{"formula": "wurtzite Ga₀.₈₇₀Sc₀.₁₃₀N, 180° domain wall, (213̄0) wall plane", "case": "kinked IDB*, kink spacing 2½ cells, migrating by kink motion, single random configuration of 216 sites", "xc": "HSE06 on r2SCAN+rVV10 geometries", "remark": "not checked against measurements", "domain-wall energy [mJ/m²]": 283}
{"formula": "the 180° domain wall on (10-10) in wurtzite AgI", "case": "the zigzag inversion boundary IDB*", "xc": "LDA on r2SCAN+rVV10 geometries", "remark": "not checked against measurements; sensitive to the k-mesh; a lower form on the path isn't counted", "domain-wall energy [mJ/m²]": -26.7}
{"formula": "the 180° domain wall on (010) in polar orthorhombic (Pca21) ZrO2", "case": "with the tetragonal pattern reversed and the polar layers in register, which is locally Pbca, at +2% biaxial strain across the polar axis", "xc": "r2SCAN meta-GGA", "remark": "not checked against measurements", "domain-wall energy [mJ/m²]": 45.1, "polarization change across the domain wall, O staying in its cation tetrahedron [μC/cm2]": 84.7}
{"formula": "180° ferroelectric domain wall parallel to (010) in the polar orthorhombic (Pca2_1) phase of HfO₂", "case": "with the tetragonal pattern reversed and the polar layers in register, which is locally Pbca, strained across the polar axis by -1.5% along a and 0% along b", "xc": "DFT (PBEsol)", "remark": "not checked against measurements", "domain-wall energy [mJ/m²]": -42.1, "barrier for the whole wall to move one step with oxygen crossing the cation plane [mJ/m²]": 238.1, "change in polarisation across the wall, with O crossing the cation plane [μC/cm2]": 134.9}